Formula	Method	Remark	Activation energy for migration of the Mo–vacancy pair on Ru sites along [0001] [eV]	Activation energy for migration of the Mo–vacancy pair on Ru sites along [5-720] [eV]	Activation energy for migration of the Mo interstitial or interstitialcy along [0001] [eV]	Activation energy for migration of the Mo interstitial or interstitialcy along [5-720] [eV]
Mo diffusion along the Σ13 (31-40)[0001] symmetric tilt grain boundary in hcp Ru	DFT-PBEsol	the same calculation in r2SCAN missed its lab check	1.76	1.78	1.02	2.14